Calculated properties

PBEsol (partly with r2SCAN force constants) + T-matrix and Boltzmann transport run on 4H-SiC (P63mc), Cu on C's site, 4H polytype, quasi-cubic (k) C site, charge +3, Cu relaxed off the site, no free-carrier scattering, 1e20 defects/cm³ (remark: the same calculation in r2SCAN missed its lab check on dopants that give free carriers; the defect's scattering is probably a little low; from a small supercell, whose images affect the defect strongly) finished: average inverse relaxation time for phonon-defect scattering at 2 THz = 2.5 ns⁻¹, average inverse relaxation time for phonon-defect scattering at 3 THz = 480 ns⁻¹, average inverse relaxation time for phonon-defect scattering at 4 THz = 150 ns⁻¹, average inverse relaxation time for phonon-defect scattering at 6 THz = 60 ns⁻¹, average inverse relaxation time for phonon-defect scattering at 8 THz = 150 ns⁻¹, average inverse relaxation time for phonon-defect scattering at 12 THz = 170 ns⁻¹